Simulation summary

Calculations on Cs2AgBr4 [I4/mmm, tetragonal] with r²SCAN+rVV10 yield a minimum plasma energy over polarizations of 0.37 eV, a solar absorptance of a flat surface of 77 %, a Q_LSP (−ε′/ε″) at 633 nm of 0.00, a reflectance at 633 nm of 7 % and an absolute reflectance anisotropy between polarizations at 633 nm of 10 points.